When MgAu2 in I4/mmm is calculated with r2SCAN, from the optical spectrum, the plasma frequency of the Drude term is 8.11 eV. When Y3Ni4In13 in Pm-3n is calculated with r²SCAN, the magnetization M is 0.00 μB per atom.